MACE-MPA-0 (machine-learned potential) gives LaBiAl2O6 (P-3m1) a formation energy of -2.66 eV per atom.
r²SCAN gives LuYAl2O6 (Imm2) a formation energy of -3.59 eV per atom.
SevenNet-0+D3(BJ) (machine-learned potential) gives Ga₂InN₃ (No. 71) a formation energy of -0.08 eV per atom.
r2SCAN+D4 gives CuPt-ordered Ga₂PAs (No. 160) a formation energy of -0.48 eV per atom.
r²SCAN gives InVO3 (R32) (remark: doubtful: it includes the strain energy of another functional's geometry) a formation energy of -2.17 eV per atom.
DFT-LDA predicts that Ta2SnS6 (C2/m) (remark: doubtful: it includes the strain energy of another functional's geometry) has a formation energy of -0.92 eV per atom.
MACE-MPA-0 (machine-learned potential) gives Zr2Ge2TeO (P4mm) a formation energy of -1.03 eV per atom.
GGA-PBEsol gives NbTiC (No. 156) (remark: doubtful: it includes the strain energy of another functional's geometry) a formation energy of -0.59 eV per atom.